Task: estimate the ωB97X-D3(BJ) result for gaseous AsClBr⁻ (singlet, anion of: bromochloroarsenic) (remark: a ground state's spin is unsure).
Answer: r(As-Cl) 2.264 Å, r(As-Br) 2.415 Å and angle subtended at As by Br and Cl 98 deg

Q: What does ωB97X-D3(BJ) give for gaseous AsClBr2 (name: dibromochloroarsine)?
A: The r(As-Cl) is 2.158 Å, the arsenic–bromine distance (centre to ligand) is 2.313 Å, the Br–As–Br interatomic angle is 99 deg and the angle subtended at As by Br and Cl is 99 deg.

Q: What does PBE0-D3(BJ) give for gaseous AsCl2?
A: The As-Cl bond distance, center to ligand is 2.158 Å, the IAO net atomic charge on the central arsenic atom is 0.51 e and the QTAIM charge on the central As is 0.94 e.

Q: What does ωB97X-D3(BJ) give for gaseous AsClBr2⁺ (doublet, cation of: dibromochloroarsine)?
A: The r(As-Cl) is 2.078 Å, the arsenic–bromine distance (centre to ligand) is 2.229 Å, the Br–As–Br interatomic angle is 111 deg and the angle subtended at As by Br and Cl is 109 deg.

Q: What does ωB97X-D3(BJ) give for gaseous AsCl2(NEtMe)⁺ (doublet, cation of: dichloro(ethylmethylamino)arsine) (remark: the ion is at best metastable)?
A: The arsenic–chlorine distance (centre to ligand) is 2.129 Å, the r(As-N) is 1.968 Å, the Cl–As–Cl interatomic angle is 101 deg, the min ∠Cl-As-N is 93 deg and the largest Cl–As–N bond angle is 94 deg.

Task: estimate the PBE0-D3(BJ) result for gaseous AsCl3.
Answer: As-Cl bond distance, center to ligand 2.168 Å, IAO net atomic charge on the central arsenic atom 0.81 e and QTAIM charge on the central As 1.39 e